r²SCAN predicts that Cd on In's site next to P on In's site in zinc-blende InP [F-43m] (charge -1, C1 symmetry, local vibrational mode: the 10th highest of 10, in a phonon gap) has an angular deviation from ⟨111⟩ of the motion of the phosphorus atom in the defect of 18 degrees.
r2SCAN on HSE06 geometries gives the lithium-scandium pair (Li_Mg–Sc_Mg) in Mg1 O1 (charge +1, spin 1/2, about Cs symmetry, nucleus: O with 6 Mg at 2.08 to 2.13 Å, 2.94 Å from the atom with the most spin, mean of 2 alike) (remark: HSE06, which gave the structure, may spread the hole too far; in a test radical the isotropic part was over 25% off the all-electron value) an isotropic ¹⁷O hyperfine constant A_iso of -3.11 MHz and a ¹⁷O anisotropic hfi parameter (A∥ − a)/2 of -5.54 MHz.